Simulation summary

Compound; Functional; Remark; Result
cubic LuPd (111)/tetragonal CdAs2 (100) interface; r2SCAN+rVV10; -; "minimum interfacial distance 2.65 Å; interface dipole barrier -1.14 eV"
chalcopyrite CuInTe2 (110)/tetragonal CuGaTe2 (110) interface; r2SCAN+rVV10; this method missed its lab check; conduction-band offset (CuInTe2 minus CuGaTe2) -0.36 eV